DFT results

Formula	Symmetry	Case	Theory	Result
Li6SeS3	R-3	-	HSE06	calculated minimum direct band gap 3.44 eV
cesium platinide (Cs2Pt)	P6_3/mmc	no spin	r2SCAN	calculated minimum direct band gap 2.08 eV
BaCrSb (barium chromium antimonide)	P4/nmm	-	HSE06	calculated minimum direct band gap 0.14 eV
GeWO5	P212121	-	r²SCAN+rVV10	calculated minimum direct band gap 3.26 eV
AuCrS2 (gold chromium sulfide)	P6_3/mmc	-	HSE06	calculated minimum direct band gap 2.63 eV
YNi3Al4O12	Im-3	-	r2SCAN	calculated minimum direct band gap 1.38 eV
zinc silicon nitride (ZnSiN2)	P4_12_12	-	HSE06	calculated minimum direct band gap 4.29 eV
Mg2ScN2H	P-3m1	-	r2SCAN	calculated minimum direct band gap 2.26 eV
calcium metavanadate (CaV2O6)	Cmce	-	HSE06	calculated minimum direct band gap 4.54 eV
V5Tc5O24 (vanadium technetium oxide)	P2_12_12	-	HSE06	calculated minimum direct band gap 1.54 eV; mass density 3.53 g cm⁻³; E_hull (compound itself excluded from the hull) 22 meV atom⁻¹
Mn4AlB5O12Te	I-4	-	r²SCAN+U	calculated minimum direct band gap 4.17 eV
Sr2Mg3O5	C2/m	-	r2SCAN	calculated minimum direct band gap 4.37 eV
Cd3MnFe4Ga4S16	P1	-	HSE06	calculated minimum direct band gap 2.45 eV; mass density 3.63 g cm⁻³; E_hull (compound itself excluded from the hull) 33 meV atom⁻¹
LiBaBiIrO6	Cm	-	HSE06	calculated minimum direct band gap 1.84 eV; mass density 7.65 g cm⁻³; E_hull (compound itself excluded from the hull) -1 meV atom⁻¹
CaNiMoO6 (calcium nickel molybdenum oxide)	P-6c2	-	r²SCAN+U	calculated minimum direct band gap 1.93 eV
Cs9In5Si7O26	R3	-	r²SCANh	calculated minimum direct band gap 3.24 eV; mass density 4.88 g cm⁻³; E_hull (compound itself excluded from the hull) 52 meV atom⁻¹